barium sulfide (BaS2) (Immm)
functional: AM05
lowest optical phonon at the zone centre (negative if imaginary): 93.60 cm⁻¹

dhcp Pd (P63/mmc)
functional: DFT-r2SCAN
lowest optical phonon at the zone centre (negative if imaginary): 49.09 cm⁻¹

EuSb2O4I (P4/mmm)
functional: DFT-PBEsol
lowest optical phonon at the zone centre (negative if imaginary): 60.99 cm⁻¹

mercury zinc sulfide (HgZn2S3) (C2)
functional: PET-OMat-S (machine-learned potential)
lowest optical phonon at the zone centre (negative if imaginary): 43.71 cm⁻¹
mean lattice thermal conductivity at 300 K: 2.179 W/(m K)
mean lattice thermal conductivity at 300 K with a single isotope of each element: 2.198 W/(m K)

bismuth tungsten oxide (Bi2WO6) (Aea2), -1.5% uniaxial strain along [010]
functional: DFT-r2SCAN
lowest optical phonon at the zone centre (negative if imaginary): -32.91 cm⁻¹
mean electronic relative permittivity: 5.671
long-wavelength refractive index (mean over directions): 2.381

Be4IrGa (F-43m)
functional: SevenNet-0+D3(BJ) (machine-learned potential)
lowest optical phonon at the zone centre (negative if imaginary): 141.7 cm⁻¹

Te2O3F2 (P-1), -1% biaxial strain in the (001) plane
functional: PET-MAD-S 1.6+D3(BJ) (machine-learned potential)
lowest optical phonon at the zone centre (negative if imaginary): 77.64 cm⁻¹

BeCdSi2P4 (I-4)
functional: DFT-PBEsol
lowest optical phonon at the zone centre (negative if imaginary): 100.5 cm⁻¹
mean electronic relative permittivity: 10.75
mean lattice thermal conductivity at 300 K: 21.11 W/(m K)
lattice thermal conductivity across the c axis at 300 K: 21.85 W/(m K)
lattice thermal conductivity along the c axis at 300 K: 19.63 W/(m K)
mean lattice thermal conductivity at 300 K with a single isotope of each element: 22.15 W/(m K)

intermetallic Cs4BaSr3Bi4 (I-42m), +0.8% biaxial strain in the (001) plane
functional: PET-OMat-S (machine-learned potential)
lowest optical phonon at the zone centre (negative if imaginary): 23.08 cm⁻¹

manganese germanide (Mn3Ge) (I4/mmm), +0.5% biaxial strain in the (100) plane
functional: DFT-PBEsol
remark: not the ground state
lowest optical phonon at the zone centre (negative if imaginary): 216.0 cm⁻¹

InAlPSb (Pmm2), at 1 GPa
functional: DFT-PBEsol
lowest optical phonon at the zone centre (negative if imaginary): 61.04 cm⁻¹
mean lattice thermal conductivity at 300 K: 17.38 W/(m K)
mean lattice thermal conductivity at 300 K with a single isotope of each element: 17.50 W/(m K)

In2Ga3P3Bi2 (R3m), on the lattice of In2Ga3As3Bi2
functional: DFT-r2SCAN
lowest optical phonon at the zone centre (negative if imaginary): 24.86 cm⁻¹

PdCu2Al3 (P4/mmm)
functional: DFT-HSE06
lowest optical phonon at the zone centre (negative if imaginary): 94.31 cm⁻¹

barium gold arsenide (Ba2AuAs) (R-3m)
functional: PET-OMAD-S (machine-learned potential)
lowest optical phonon at the zone centre (negative if imaginary): 56.58 cm⁻¹
mean lattice thermal conductivity at 300 K: 1.316 W/(m K)
lattice thermal conductivity across the c axis at 300 K: 1.373 W/(m K)
lattice thermal conductivity along the c axis at 300 K: 1.202 W/(m K)
mean lattice thermal conductivity at 300 K with a single isotope of each element: 1.317 W/(m K)

magnesium molybdenum sulfide (MgMo2S4) (Fd-3m)
functional: DFT-r2SCAN
lowest optical phonon at the zone centre (negative if imaginary): -411.8 cm⁻¹

intermetallic Zr2Ga (I4/mcm)
functional: PET-MAD-S 1.6 (machine-learned potential)
lowest optical phonon at the zone centre (negative if imaginary): 94.42 cm⁻¹

MgHg5Se4Te2 (P31m)
functional: PET-OMat-S+D3(BJ) (machine-learned potential)
lowest optical phonon at the zone centre (negative if imaginary): 14.09 cm⁻¹

1T-TaS2, +3.6% uniaxial strain along [11-20], other dimensions held
functional: rVV10
lowest optical phonon at the zone centre (negative if imaginary): 188.7 cm⁻¹

SiS2 (P21/c)
functional: rVV10
lowest optical phonon at the zone centre (negative if imaginary): 80.09 cm⁻¹

BSiPN4 (R3), +4.5% biaxial strain in the (10-10) plane, other dimensions held
functional: DFT-r2SCAN
lowest optical phonon at the zone centre (negative if imaginary): 260.8 cm⁻¹
mean electronic relative permittivity: 3.662
long-wavelength refractive index (mean over directions): 1.913

intermetallic Ta4Nb3 (P6/mmm), -3.6% biaxial strain in the (0001) plane, other dimensions held
functional: DFT-PBEsol
lowest optical phonon at the zone centre (negative if imaginary): 93.48 cm⁻¹

InAl3P4 (P3m1), +2.25% shear strain between [0001] and [1-100]
functional: DFT-PBEsol
lowest optical phonon at the zone centre (negative if imaginary): 55.87 cm⁻¹
mean electronic relative permittivity: 8.877
long-wavelength refractive index (mean over directions): 2.979

MgHg4Se2Te3 (R3m)
functional: MACE-MPA-0 (machine-learned potential)
lowest optical phonon at the zone centre (negative if imaginary): 17.38 cm⁻¹

zirconium titanium platinum silicide (ZrTiPt2Si2) (P-4m2)
functional: DFT-r2SCAN
lowest optical phonon at the zone centre (negative if imaginary): 105.3 cm⁻¹

rubidium gold hydride (Rb2AuH5) (I4mm), +3.6% biaxial strain in the (001) plane, other dimensions held
functional: HISS+SOC
lowest optical phonon at the zone centre (negative if imaginary): 55.88 cm⁻¹

Ba4Ir2Pt2C3N (Fmmm)
functional: DFT-PBEsol
lowest optical phonon at the zone centre (negative if imaginary): 46.87 cm⁻¹

4H-SnS2
functional: PET-OMat-S+D3(BJ) (machine-learned potential)
lowest optical phonon at the zone centre (negative if imaginary): 27.38 cm⁻¹

intermetallic NiRu3Co4 (C222)
functional: DFT-r2SCAN
lowest optical phonon at the zone centre (negative if imaginary): 108.2 cm⁻¹

zinc zirconium nitride (Zn2ZrN2) (P-3m1), on the lattice of Mg2ZrN2
functional: DFT-HSE06
lowest optical phonon at the zone centre (negative if imaginary): -36.21 cm⁻¹

Ba2HFI2 (P-4m2), +1.6% uniaxial strain along [110]
functional: DFT-r2SCAN
lowest optical phonon at the zone centre (negative if imaginary): 63.29 cm⁻¹
mean electronic relative permittivity: 3.816
long-wavelength refractive index (mean over directions): 1.954

titanium nitride (Ti2N) (P-3m1)
functional: DFT-r2SCAN
lowest optical phonon at the zone centre (negative if imaginary): 197.9 cm⁻¹

GaAlSe2 (Pnma)
functional: DFT-PBEsol
lowest optical phonon at the zone centre (negative if imaginary): 29.20 cm⁻¹
mean electronic relative permittivity: 10.85
mean lattice thermal conductivity at 300 K: 1.454 W/(m K)
mean lattice thermal conductivity at 300 K with a single isotope of each element: 1.463 W/(m K)
long-wavelength refractive index (mean over directions): 3.294